First-principles data

clean a-Al$_2$O$_3$ slab, surface O atom (bonded to 2 Al, and to In of the adsorbate; 0.5 Å below the adsorbate-free surface's top heavy atom) beside intact adsorbed InMe3, at a coverage of 0.90/nm² | PBEsol ΔSCF on r²SCAN+rVV10 geometries (remark: its lab check passed, but had no case like this; one small patch, and a learned potential made the glass; partly dissociated, with a bond stretched by over 18%; at best metastable, as a reacted form is lower) | binding energy E$_b$ of the oxygen 1s level with respect to the vacuum level of the surface without adsorbates (calibrated to one measured line) 536.33 eV | O 1s CLS relative to the substrate component -0.56 eV
amorphous In-Ga oxide (In:Ga = 2:1), O atom (bonded to 3 In and 1 Ga; 3.25 Å from the defect) at an O vacancy (charge 0; the missing O was bonded to 2 In and 1 Ga; nearest metals Ga at 1.5 Å, In at 1.9 Å, In at 2.4 Å, In at 3.2 Å and Ga at 3.3 Å) | r2SCAN meta-GGA (remark: such values missed their lab check; a learned potential made the glass; the sign means little, as η is near 1) | NQCC C_Q for ¹⁷O 2.81 MHz | EFG tensor asymmetry 0.96
a-SiO$_2$ slab with a surface OH concentration of 4.1 per nm², reaction (O)2SiHCl* + H2O → (O)2SiH(OH)* + HCl (co-reactant's ligand exchange; following O-H* + SiHCl3 → O-SiHCl2* + HCl and then O-H* + O-SiHCl2* → (O)2SiHCl* + HCl; the grafted Si is bonded to two O of the surface), periodic cell with a 1.45 nm² cross section | transition-state theory on HSE06-D3(BJ)//r²SCAN+rVV10 with a ωB97M-V cluster correction (remark: r2SCAN+rVV10 missed its lab check on barriers; one patch of a glass that a learned potential made; the saddle may be that of another motion) | log10 of the reaction rate per free site (s⁻¹) from the gas phase at 1 Torr and 100 °C -4.0 | log10 of the reaction rate per free site (s⁻¹) from the gas phase at 1 Torr and 200 °C -3.0 | log10 of the reaction rate per free site (s⁻¹) from the gas phase at 1 Torr and 300 °C -2.4 | log10 of the reaction rate per free site (s⁻¹) from the gas phase at 1 Torr and 400 °C -1.9 | log10 surface reaction rate constant (s⁻¹, from the adsorbed state, 100 °C) -0.7 | log10 surface reaction rate constant (s⁻¹, from the adsorbed state, 200 °C) 1.6
periclase (magnesium monoxide), boron-for-magnesium substitution neighboring a boron-for-magnesium substitution, charge -1, spin 1/2, about C2v symmetry, nucleus: O with 5 Mg at 1.91 to 2.06 Å, 2.54 Å from the atom with the most spin, mean of 2 alike | r²SCAN on HSE06 geometries (remark: in a test radical the isotropic part was over 25% off the all-electron value) | ¹⁷O hyperfine coupling (A$_{xx}$ + A$_{yy}$ + A$_{zz}$)/3 -107 MHz | anisotropic ¹⁷O hyperfine coupling constant b (A∥ = a + 2b) -12.8 MHz
Ge(100)-(2×1), with one H on each dimer atom, band of the N-C stretch of CH2 bonded to C and N (mixed with the N-C stretch of CH3 bonded to N; the higher in wavenumber of 2 such; one mode per cell) at the reacting site after the step Ge-H* + Hf(NEtMe)4 → Ge-NEtMe* + HfH(NEtMe)3, 1.3 nm² cell | r²SCAN+rVV10 (remark: the product may have lower forms) | ω$_{harm}$ 1178 cm-1
amorphous phase of In-Ga-Zn-O with 1:4:1 cation stoichiometry, Ga atom (bonded to 5 O; 3.70 Å from the defect) at an O vacancy with one H 3.1 Å away (charge -1; as H on metal; the missing O was bonded to 3 Ga; the metals nearest to the vacant site are Ga at 1.6 Å, Ga at 2.3 Å, Ga at 2.6 Å, Ga at 3.0 Å and Zn at 3.2 Å) | HSE06 on r²SCAN geometries (remark: such values missed their lab check; a learned potential made the glass; it may ionize in a larger cell; metals trap two of the electrons, and in HSE06 such forms are almost never as stable as charge +1; includes a lasting rearrangement of the glass) | ⁷¹Ga quadrupole coupling constant (C_Q) 14.5 MHz
Zn/W co-substituted GaN in the layered hexagonal phase, kept flat, with cation-site fractions of 25% and 8.33%, respectively, unstressed, disorder represented by a single Ga$_{32}$Zn$_{12}$W$_4$N$_{48}$ quasirandom cell | HSE06 on r²SCAN+rVV10 geometries (remark: not checked against measurements; a structure has almost no gap, so the k-mesh may be too coarse) | energy above the wurtzite phase 346.6 meV per formula unit
zinc-blende ZnSe in F-43m, Pb on Zn's site, charge 0, atom: Zn with 4 Se at 2.43 to 2.46 Å, 4.1 Å from the defect | PBEsol ΔSCF on r²SCAN geometries (remark: such values missed their lab check, which had only other elements) | E$_B$(Zn 2p) − E$_B$(Zn 2p, perfect crystal) -0.01 eV
short-circuited TaN(111)/Hf$_{0.5}$Zr$_{0.5}$O$_2$(001)/TaN(111) capacitor with a polar Pca2_1 film and Ta-terminated electrodes, thickness 10 cation planes, ordered alloy, rock-salt TaN strained to the film's in-plane lattice, abrupt single-domain, P relative to the cubic fluorite reference, cation planes counted from the interface P points away from | r²SCAN+rVV10 (remark: not checked against measurements; an electrode reconstructed) | out-of-plane polar cation–anion displacement in cation layer 2 0.30 Å | out-of-plane polar cation–anion displacement in cation layer 3 0.31 Å | out-of-plane polar cation–anion displacement in cation layer 4 0.31 Å | out-of-plane polar cation–anion displacement in cation layer 5 0.32 Å | out-of-plane polar cation–anion displacement in cation layer 6 0.32 Å | out-of-plane polar cation–anion displacement in cation layer 7 0.32 Å
HfZrO$_4$ (hafnium zirconate) in P$\bar{1}$, bromine-for-oxygen substitution, ordered alloy, Wyckoff 2i, site environment 1 Hf + 2 Zr + 1 O, d$_{avg}$ = 2.20 Å | HSE06 hybrid DFT (remark: a further charge may be stable; this method missed its lab check) | highest stable charge state 3 e
amorphous In-Ga oxide (In:Ga = 1:5), O atom (bonded to 3 Ga; 2.88 Å from the defect) at an O vacancy (charge +2; the missing O was bonded to 3 Ga; nearest metals Ga at 1.4 Å, Ga at 2.2 Å, Ga at 2.4 Å, Ga at 3.4 Å and Ga at 3.5 Å) | LAK on r²SCAN geometries (remark: such values missed their lab check; a learned potential made the glass; the structure isn't a minimum in HSE06; includes a lasting rearrangement of the glass) | NQCC C_Q for ¹⁷O 4.08 MHz
a-Ga-Zn-O (cation ratio Ga:Zn = 1:2), O atom (bonded to 1 Ga and 3 Zn; 3.60 Å from the defect) at interstitial H (charge -1; as H on metal; nearest metals Zn at 1.6 Å, Zn at 1.6 Å, Ga at 3.0 Å, Zn at 3.5 Å and Zn at 3.6 Å) | r2SCAN meta-GGA (remark: not checked against measurements; a learned potential made the glass; usually not the lowest form at this charge; includes a lasting rearrangement of the glass; without the cell's charged background, about 0.2 eV higher per unit of positive charge; with the core hole its sign may differ) | ΔE$_B$(O 1s, initial state) with respect to the pristine-film O average 0.02 eV | initial-state O 1s core-level binding energy shift relative to the same atom in the defect-free structure 0.23 eV
rutile germanium(IV) oxide in P4$_2$/mnm, nitrogen-for-oxygen substitution neighboring an arsenic-for-germanium substitution, defect charge 0, Cs point symmetry | r2SCAN meta-GGA | N-As bond distance at the defect site 1.784 Å | net integrated spin magnetization 0 μB
a free-standing (001) film of 6 cation layers cut from polar orthorhombic (Pca21) Hf0.5Zr0.5O2, polar axis c, Hf and Zr in alternate planes, 1×2 cell, with 2 × (OH⁻ added on the positive face and H⁺ added on the negative face), doped with 2 La for Hf and 1 O vacancy per 53 Å² cell, dopants in the middle layers | r²SCAN on r²SCAN+rVV10 geometries (remark: not checked against measurements; includes a rearrangement of a face) | La doping energy ΔE with uptake of La$_2$O$_3$ (hexagonal) and release of HfO$_2$ (monoclinic) 0.144 eV per La
amorphous phase of In-Ga-Zn-O with 10:1:1 cation stoichiometry, In atom (bonded to 5 O at 2.10 to 2.28 Å), melt-quench model no. 5, without defects | r²SCAN with semicore states (remark: such values missed their lab check, which had only other elements; a learned potential made the glass) | indium-115 quadrupolar coupling C_Q 242 MHz
Sr-site co-substituted SrZrO$_3$ perovskite (1 La + 1 Na, 8-f.u. cell), most stable configuration found, stress-free, Pm symmetry, pseudocubic setting (a ≤ b ≤ c) | PBEsol on r²SCAN+rVV10 geometries (remark: this method missed its lab check) | clamped-ion permittivity ε$_∞$,a 4.71 | electronic dielectric constant ε$_∞$ along b 4.67 | optical-frequency dielectric constant for E ∥ c 4.69
amorphous In-Ga oxide (In:Ga = 3:1), In atom (with a share of the trapped electrons; neighbours O at 2.11, 2.15 and 2.17 Å; nearest metal In at 2.71 Å; 2.01 Å from the defect) at an O vacancy with one H 3.7 Å away (charge -1; as H on metal; the missing O was bonded to 2 In and 1 Ga; the metals nearest to the vacant site are In at 2.0 Å, In at 2.0 Å, In at 3.4 Å, In at 3.4 Å and In at 3.5 Å) | HSE06 ΔSCF on r²SCAN geometries (remark: not checked against measurements; a learned potential made the glass; metals trap two of the electrons, and in HSE06 such forms are almost never as stable as charge +1; without the cell's charged background, about 0.2 eV higher per unit of positive charge) | core-electron binding energy shift ΔCEBE of In 3d from the In mean in the defect-free film -0.13 eV
clean (111) surface of aluminum, band of the bend of CH bonded to two C and Ru (mixed with the bend of CH bonded to two C; the 2nd highest in wavenumber of 6 such; one mode per cell) at the reacting site after the step RuCp2 → Ru(C5H5)* + C5H5*, lateral cell size 1.1 nm² | r²SCAN+rVV10 (remark: not checked against measurements; the product may have lower forms) | infrared band strength per cell for out-of-plane polarisation 0.0 km/mol
ZB gallium monoarsenide, tantalum-for-gallium substitution, overall spin moment 1 μB when the defect charge is +1, 2 μB when it is 0 | r2SCAN meta-GGA (remark: such energies were too low in their lab check) | vertical emission energy for radiative electron capture at charge state +1 0.51 eV | E$_{opt}$ (vertical), electron photoionization to the conduction band from charge 0 0.68 eV | vertical emission energy for radiative hole capture at charge state 0 0.28 eV | Franck-Condon photoionization energy for hole release from charge +1 0.45 eV
GaMe3 adsorbed on β-Si3N4(0001) with 6.0 Cl and 6.0 NH per nm², coverage 0.67 per nm², reacted: split into GaC2H6Cl (with Cl from the surface, unbound) and CH3 (on Si), 1 Ga-C bond opened | rev-vdW-DF2//r²SCAN+rVV10 (remark: not checked against measurements; other products may be lower) | ΔE$_{ads}$, reactive, from the gas phase (exothermic < 0) -0.96 eV
Ru(0001) with a quarter monolayer of atomic oxygen adsorbed at hcp hollows in a (2×2) arrangement, C atom (bonded to H and 2 C, and to Ru of the surface; one of 2 alike) of intact adsorbed NiCp2, at a coverage of 0.99/nm² | RPBE ΔSCF on r²SCAN+rVV10 geometries (remark: its lab check passed, but had no case like this; partly dissociated, with a bond stretched by over 18%) | BE(C 1s) relative to the Fermi edge with single-line experimental calibration 283.37 eV
monoclinic ZrO2 in P21/c, Os on Zr's site, charge -1, spin 1/2, about C1 symmetry, nucleus: O with 3 Zr at 2.14 to 2.28 Å and 1 Os at 2.16 Å, 2.16 Å from the atom with the most spin | DD-PBE0 on HSE06 geometries | ¹⁷O hyperfine coupling (A$_{xx}$ + A$_{yy}$ + A$_{zz}$)/3 -8.60 MHz | anisotropic ¹⁷O hyperfine coupling constant b (A∥ = a + 2b) -3.95 MHz | nuclear quadrupole coupling constant of ¹⁷O -2.54 MHz | local spin population from Voronoi analysis 0.023 electrons
PH$_3$⁺ + SnF$_4$ + 2e⁻ fragmentation channel of gas-phase SnF$_4$(PH$_3$) under electron impact | CCSD(T)//ωB97X-D3(BJ) (remark: not checked against measurements) | thermochemical onset at 0 K 10.32 eV
amorphous WO3, reaction W-O + HF → W-F + H-O of one molecule with one W-O bond, at one 1.94 Å bond picked as typical, with the attacked W bonded to 6 O, and the leaving O to 2 W at an angle of 121° to the bond | rev-vdW-DF2 on r²SCAN+rVV10 geometries (remark: the same calculation in r2SCAN+rVV10 missed its lab check on reaction energies; a learned potential made the glass; its cells are open ones, with large voids; the search is unsure in glasses with a metal; the attacked bond doesn't fully break) | overall reaction energy from the free gas molecule and guest-free glass to the product (negative if downhill) 0.31 eV